DFT results

We ran r2SCAN meta-GGA on monoclinic IrPdAl4 [C2/m, No. 12] and found that its electron occupation of the 5d subshell per iridium atom is 8.2, its iridium 5d band centre (filled states only, Fermi level at zero) is -3.79 eV, its electron occupation of the 4d subshell per palladium atom is 9.3, its palladium 4d band centre (filled states only, Fermi level at zero) is -4.45 eV, its electron occupation of the 3p subshell per aluminum atom is 2.2 and its aluminum 3p band centre (filled states only, Fermi level at zero) is -4.76 eV.
When CsHSO4 [P21/m] is calculated with r2SCAN meta-GGA, the electron occupation of the 5p subshell per cesium atom is 6.0, the centroid of the occupied Cs 5p PDOS (E_VBM = 0) is -5.44 eV, the electron occupation of the 1s subshell per hydrogen atom is 0.4, the centroid of the occupied H 1s PDOS (E_VBM = 0) is -8.39 eV, the electron occupation of the 3p subshell per sulfur atom is 1.3 and the centroid of the occupied S 3p PDOS (E_VBM = 0) is -5.82 eV.
When Rb2Am3O6 [C2/m] is calculated with r2SCAN meta-GGA, the electron occupation of the 4p subshell per rubidium atom is 5.9, the rubidium 4p band centre (filled states only, Fermi level at zero) is -12.26 eV, the electron occupation of the 6d subshell per americium atom is 1.2, the americium 6d band centre (filled states only, Fermi level at zero) is -4.22 eV, the electron occupation of the 5f subshell per americium atom is 6.1 and the americium 5f band centre (filled states only, Fermi level at zero) is -1.23 eV.
When Mg4RhZn3 [P4/mmm] is calculated with r2SCAN meta-GGA, the electron occupation of the 4d subshell per rhodium atom is 9.0, the rhodium 4d band centre (filled states only, Fermi level at zero) is -2.16 eV, the electron occupation of the 3d subshell per zinc atom is 10 and the zinc 3d band centre (filled states only, Fermi level at zero) is -7.70 eV.
We ran r2SCAN+U on CuSeO4·H2O [P-1] and found that its electron occupation of the 3d subshell per copper atom is 9.2, its centroid of the occupied Cu 3d PDOS (E_VBM = 0) is -2.97 eV, its electron occupation of the 1s subshell per hydrogen atom is 0.4, its centroid of the occupied H 1s PDOS (E_VBM = 0) is -7.23 eV, its electron occupation of the 4p subshell per selenium atom is 1.4 and its centroid of the occupied Se 4p PDOS (E_VBM = 0) is -5.60 eV.
When C14H8Cl2N4 [P21/c] is calculated with r2SCAN+rVV10, the electron occupation of the 3p subshell per chlorine atom is 5.0 and the centroid of the occupied Cl 3p PDOS (E_VBM = 0) is -3.29 eV.
We ran r2SCAN+rVV10 on monoclinic C12H15NO6 [P21, No. 4] and found that its electron occupation of the 2p subshell per carbon atom is 2.6, its centroid of the occupied C 2p PDOS (E_VBM = 0) is -4.82 eV, its electron occupation of the 1s subshell per hydrogen atom is 0.6, its centroid of the occupied H 1s PDOS (E_VBM = 0) is -5.15 eV, its electron occupation of the 2p subshell per oxygen atom is 4.4 and its centroid of the occupied O 2p PDOS (E_VBM = 0) is -3.35 eV.
We ran r2SCAN meta-GGA on monoclinic V5Se4 [C2/m, No. 12] and found that its electron occupation of the 3d subshell per vanadium atom is 3.9, its vanadium 3d band centre (filled states only, Fermi level at zero) is -2.27 eV, its electron occupation of the 4p subshell per selenium atom is 4.7 and its selenium 4p band centre (filled states only, Fermi level at zero) is -4.77 eV.
When tetragonal Sc5NiIr4 [P4/mmm, No. 123] is calculated with r2SCAN meta-GGA, the electron occupation of the 3d subshell per scandium atom is 1.9, the scandium 3d band centre (filled states only, Fermi level at zero) is -2.79 eV, the electron occupation of the 3d subshell per nickel atom is 8.9, the nickel 3d band centre (filled states only, Fermi level at zero) is -2.07 eV, the electron occupation of the 5d subshell per iridium atom is 8.1 and the iridium 5d band centre (filled states only, Fermi level at zero) is -3.04 eV.
We ran r2SCAN meta-GGA on trigonal HfZrCTe [P-3m1, No. 164] and found that its electron occupation of the 5p subshell per tellurium atom is 4.4 and its tellurium 5p band centre (filled states only, Fermi level at zero) is -4.31 eV.
We ran r2SCAN meta-GGA on Ca2Ir2Zn3In [Cm] and found that its electron occupation of the 5d subshell per iridium atom is 8.7, its iridium 5d band centre (filled states only, Fermi level at zero) is -2.25 eV, its electron occupation of the 3d subshell per zinc atom is 10, its zinc 3d band centre (filled states only, Fermi level at zero) is -7.21 eV, its electron occupation of the 5s subshell per indium atom is 1.5 and its indium 5s band centre (filled states only, Fermi level at zero) is -5.88 eV.
When tetragonal AgGaAl6 [P4/mmm, No. 123] is calculated with r2SCAN meta-GGA, the electron occupation of the 3p subshell per aluminum atom is 2.1 and the aluminum 3p band centre (filled states only, Fermi level at zero) is -4.38 eV.
We ran r2SCAN meta-GGA on monoclinic La6RuPt2 [P21/c, No. 14] and found that its electron occupation of the 5d subshell per lanthanum atom is 2.1, its lanthanum 5d band centre (filled states only, Fermi level at zero) is -1.77 eV, its electron occupation of the 4f subshell per lanthanum atom is 0.2, its lanthanum 4f band centre (filled states only, Fermi level at zero) is -2.01 eV, its electron occupation of the 4d subshell per ruthenium atom is 7.4 and its ruthenium 4d band centre (filled states only, Fermi level at zero) is -2.28 eV.
We ran r2SCAN meta-GGA on tetragonal CrPd12Bi3 [P4/mmm, No. 123] and found that its electron occupation of the 3d subshell per chromium atom is 4.8, its chromium 3d band centre (filled states only, Fermi level at zero) is -1.50 eV, its electron occupation of the 4d subshell per palladium atom is 9.3, its palladium 4d band centre (filled states only, Fermi level at zero) is -2.81 eV, its electron occupation of the 6s subshell per bismuth atom is 1.7 and its bismuth 6s band centre (filled states only, Fermi level at zero) is -11.43 eV.
When tetragonal Ce2Ni5C3 [P4/mbm, No. 127] is calculated with r2SCAN meta-GGA, the electron occupation of the 2p subshell per carbon atom is 3.4 and the carbon 2p band centre (filled states only, Fermi level at zero) is -5.28 eV.
We ran r2SCAN+rVV10 on monoclinic PuBr4 (plutonium(IV) bromide) [C2/m, No. 12] and found that its electron occupation of the 6d subshell per plutonium atom is 2.2, its electron occupation of the 5f subshell per plutonium atom is 5.0, its centroid of the occupied Pu 5f PDOS (E_VBM = 0) is -1.45 eV, its electron occupation of the 4p subshell per bromine atom is 5.2 and its centroid of the occupied Br 4p PDOS (E_VBM = 0) is -1.80 eV.
We ran r2SCAN meta-GGA on monoclinic Li4SeO5 [C2/c, No. 15] and found that its electron occupation of the 4p subshell per selenium atom is 1.4, its centroid of the occupied Se 4p PDOS (E_VBM = 0) is -5.99 eV, its electron occupation of the 2p subshell per oxygen atom is 5.1 and its centroid of the occupied O 2p PDOS (E_VBM = 0) is -2.40 eV.
When triclinic C30H28N2O4S4 [P-1, No. 2] is calculated with r2SCAN+rVV10, the electron occupation of the 2p subshell per carbon atom is 2.7, the centroid of the occupied C 2p PDOS (E_VBM = 0) is -5.34 eV, the electron occupation of the 1s subshell per hydrogen atom is 0.7, the centroid of the occupied H 1s PDOS (E_VBM = 0) is -5.42 eV, the electron occupation of the 2p subshell per oxygen atom is 4.6 and the centroid of the occupied O 2p PDOS (E_VBM = 0) is -4.20 eV.
When monoclinic Na2Pb3ZrTe6 [C2/m, No. 12] is calculated with r2SCAN+rVV10, the electron occupation of the 6s subshell per lead atom is 1.9, the centroid of the occupied Pb 6s PDOS (E_VBM = 0) is -7.87 eV, the electron occupation of the 6p subshell per lead atom is 1.7, the electron occupation of the 4d subshell per zirconium atom is 2.7, the centroid of the occupied Zr 4d PDOS (E_VBM = 0) is -2.72 eV and the electron occupation of the 5s subshell per tellurium atom is 1.8.
We ran r2SCAN meta-GGA on orthorhombic Ca5As2OS [Cmc21, No. 36] and found that its electron occupation of the 3p subshell per sulfur atom is 5.4 and its centroid of the occupied S 3p PDOS (E_VBM = 0) is -3.30 eV.
When orthorhombic LaYPd4Ga2 [Pmc21, No. 26] is calculated with r2SCAN meta-GGA, the electron occupation of the 4d subshell per palladium atom is 9.3, the palladium 4d band centre (filled states only, Fermi level at zero) is -3.27 eV, the electron occupation of the 4s subshell per gallium atom is 1.2, the gallium 4s band centre (filled states only, Fermi level at zero) is -6.83 eV, the electron occupation of the 4p subshell per gallium atom is 2.2 and the gallium 4p band centre (filled states only, Fermi level at zero) is -2.79 eV.
We ran r2SCAN meta-GGA on tetragonal Au2AgGa [P4/mmm, No. 123] and found that its electron occupation of the 5d subshell per gold atom is 9.7, its gold 5d band centre (filled states only, Fermi level at zero) is -4.93 eV, its electron occupation of the 4d subshell per silver atom is 9.9, its silver 4d band centre (filled states only, Fermi level at zero) is -4.60 eV, its electron occupation of the 4s subshell per gallium atom is 1.3 and its gallium 4s band centre (filled states only, Fermi level at zero) is -6.82 eV.
We ran r2SCAN+U+rVV10 on monoclinic Mn2VO9 [P21, No. 4] and found that its electron occupation of the 3d subshell per manganese atom is 4.7, its centroid of the occupied Mn 3d PDOS (E_VBM = 0) is -5.14 eV, its electron occupation of the 3d subshell per vanadium atom is 2.9, its centroid of the occupied V 3d PDOS (E_VBM = 0) is -3.98 eV, its electron occupation of the 2p subshell per oxygen atom is 4.6 and its centroid of the occupied O 2p PDOS (E_VBM = 0) is -3.23 eV.
When orthorhombic Y2Ni5Si4 [Fmmm, No. 69] is calculated with r2SCAN meta-GGA, the electron occupation of the 4d subshell per yttrium atom is 2.2, the yttrium 4d band centre (filled states only, Fermi level at zero) is -2.72 eV, the electron occupation of the 3d subshell per nickel atom is 8.9, the nickel 3d band centre (filled states only, Fermi level at zero) is -2.46 eV, the electron occupation of the 3p subshell per silicon atom is 3.1 and the silicon 3p band centre (filled states only, Fermi level at zero) is -3.94 eV.